Computed values

crystal, space group, system, theory, remark, result
Ba2Sr3Pd, Immm, -, r2SCAN, -, formation energy from the elements -0.2 eV/atom
Zr4SiC2, P2_1/m, -, HSE06, -, "near-Fermi-level density of states (DOS, window half-width ≈ 0.4 eV) 0.369 states/eV per atom"
Nb4AsP3, Pm, "neutral Nb vacancy (site 6 of 8), 32-atom cell", AM05, -, calculated energy gap between occupied and unoccupied states 0.000 eV
PdPtSb2, P-3m1, "(10-10) surface, 14.3 Å film", r2SCAN, -, "near-Fermi-level density of states (DOS, window half-width ≈ 0.2 eV) 0.382 states/eV per atom"
AgCuCdSiS4, I-4, -, EV93, -, calculated largest spacing between adjacent energy levels near the Fermi level 1.388 eV; calculated energy gap between occupied and unoccupied states 1.388 eV
NbPt6Ni2, C2/m, "(1 0 0) surface plane, 16.5-Å-thick slab", HSE12s, doubtful: it includes the strain energy of another functional's geometry, surface energy 1.8 J m⁻²
ZrTaC2, C2/m, "neutral zirconium monovacancy, 32-atom simulation cell, with respect to the elemental phases", PBEsol, -, E_form 6.6 eV
CeOsSi3, I4mm, "(100) surface, 8.3 Å film", r2SCAN+rVV10, doubtful: it includes the strain energy of another functional's geometry, surface energy 1.8 J m⁻²